Calculated properties

According to LDA, a hexagonal V₃Ag₂S₆Se(101̄0) slab [P6̄2m] (film 4.7 angstroms in thickness) (remark: doubtful: it includes the strain energy of another functional's geometry) has a surface energy of 1.34 J/m2.

According to r2SCAN+D3(BJ)-ATM, the (001) surface of Zr2O [P42/mnm] (6.5 Å film) has a surface energy of 2.08 J/m2.

According to HSE06, a hexagonal BiSF(112̄0) slab [P6₃mc] (film 6.0 angstroms in thickness) has a surface energy of 0.38 J/m2.

At the r2SCAN level, the (100) surface of Pb2AuI7 [P-1] (12.9 Å film) shows a surface energy of 0.10 J/m2.